DFT results

SCAN predicts that BiSc₄Sb₃Se₄ (space group I4mm, no. 107) (remark: doubtful: it includes the strain energy of another functional's geometry) has a mixing enthalpy with respect to P4/nmm ScSbSe and P4/nmm ScBiSe of 2.750 meV per atom.